1. bare Mo(110), surface Mo atom (bonded to 10 Mo, and to Cl of the adsorbate; level with the adsorbate-free surface's top heavy atom; one of 6 alike) beside the adsorbed product of the step MoOCl4 → MoOCl3* + Cl*, coverage 0.89 per nm²: r2SCAN on r2SCAN+rVV10 geometries (remark: the product may have lower forms) atoms-in-molecules (AIM) charge on Mo in the ground state 0.12 e, Bader charge of Mo with the core hole (hole charge included) -0.31 e, difference between the highest and lowest initial-state Mo 3d5/2 shifts of like atoms 0.13 eV